Mo9PtNiCu (P4mm)
functional: PW91
N(E) within ~0.4 eV of E$_F$: 0.762 states/eV per atom